[HSE06+D3(BJ)] C11H15AuCl2N2O2 in P1 (remark: doubtful): electron effective mass = 4.07 m_e
[PET-OMat-S (machine-learned potential)] W3Ru4Ti in I4/mmm, tetragonal: formation energy = -0.03 eV/atom
[DFT (r2SCAN)] ZrNbNi12Sb2 in I4/mmm, tetragonal: density of states within about 0.4 eV of the Fermi level = 0.568 states/eV per atom, shear modulus (Hill average) = 80.92 GPa, Young's modulus (Hill average) = 213.1 GPa, elastic constant C11 = 267.2 GPa, elastic constant C12 = 158.3 GPa, elastic constant C13 = 152.4 GPa
[DFT (r2SCAN)] C7H6ClNO2 in P-1, at 6 GPa: calculated band gap = 3.48 eV
[DFT (LDA)] MnB4 in Immm, orthorhombic, shear strain of +4.5% between the [001] and [100] directions: magnetic moment = 0.09 μB/atom
[DFT (LDA)] Zr2Ni12Si7 in P-3, trigonal: density of states within about 0.4 eV of the Fermi level = 0.535 states/eV per atom
[MACE-MPA-0 (machine-learned potential)] Ru2Ni4CoCu in C222, orthorhombic: lowest optical phonon at the zone centre (negative if imaginary) = 106.3 cm⁻¹
[DFT-PBEsol] Co2Ag3 in R-3m: formation energy = 0.38 eV/atom
[DFT-PBEsol] V5Ta3 in P4/mmm: volume = 14.8 Å³/atom
[B1WC] HgTe in F-43m, cubic, -3% biaxial strain parallel to (110), zero out-of-plane strain (remark: doubtful: the k-mesh, or the interpolation on it, may be too coarse): calculated band gap = 0.35 eV [experimental value: unstrained HgTe (zincblende, F-43m): band gap = 0.0 eV (298 K, zero-gap, direct)]
[HISS] C20H8Cl4N2 in P21/c, at 4 GPa: calculated smallest direct gap = 0.823 eV
[hybrid DFT (HSE06)] Sr2In6Si in P-3m1: volume = 27.3 Å³/atom